DFT results

tetragonal MnRh₂Pb₄ (P4/mmm) | MACE-MPA-0 (machine-learned potential) (remark: not the ground state) | elastic stiffness coefficient c44 16.45 GPa | maximum zone-centre vibrational frequency of the computational cell 129.2 cm^-1 | Poisson's ratio (Voigt–Reuss–Hill average) 0.357 | v_L (polycrystal) 2.942 km s⁻¹ | polycrystalline transverse sound velocity 1.386 km s⁻¹ | elastic Debye temperature θ_D 164.7 K
monoclinic AgAuIn₃ (P2/m) | r²SCAN | atomic volume 23.1 A^3/atom
Hf3Ti2Se7Te3 (P3m1), on the lattice of Hf3Zr2Se7Te3 | HSE06+D3(BJ) | density of electronic states g(E) within roughly 0.4 eV on either side of the Fermi level 0.159 states/eV per atom
orthorhombic Hg₂SnSiAs₄ (Ama2) | revPBE0 (remark: doubtful: it includes the strain energy of another functional's geometry) | energy relative to the I4̄ ordering 100.7 meV atom⁻¹
orthorhombic LiNi₂ (Imma) | MACE-MPA-0 (machine-learned potential) | atomic volume 10.9 A^3/atom
tetragonal Ac₂HfN₂S₂ (I4/mmm), +1.5% strain applied along the [001] axis | GGA-PBEsol | hole conductivity effective mass (directional harmonic mean) 0.342 mₑ | strain energy E_s 2.099 meV atom⁻¹ | uniaxial stress (+ tensile, − compressive) 2.289 GPa
LiGe2 (R-3m) | DFT-LDA | calculated energy band gap 0.00 eV
monoclinic C₄H₃Cl₂NS (P2₁/c), P = 3 GPa | rVV10 (remark: without LO-TO splitting) | maximum zone-center phonon frequency (no LO-TO splitting) 3187 cm^-1
orthorhombic Fe₅CoGa₂ (Pbam), -1% strain applied along the [100] axis | GGA-PBEsol | atomic volume 11.6 A^3/atom
tetragonal LaIr₂SnSi (I4mm) | PET-OMat-S (machine-learned potential) | elastic stiffness coefficient c44 75.81 GPa | Poisson's ratio (Voigt–Reuss–Hill average) 0.253 | v_L (polycrystal) 4.388 km s⁻¹ | polycrystalline transverse sound velocity 2.522 km s⁻¹ | elastic Debye temperature θ_D 307.0 K
cubic K₃MoTe₄ (I4̄3m) | r²SCAN | magnetic moment 0.12 μ_B/atom
tetragonal Zn₂TiTe₄ (I4̄2m) | GGA-PBEsol (remark: doubtful: the gap is so narrow that the bands may be inverted) | hole conductivity effective mass (directional harmonic mean) 0.458 mₑ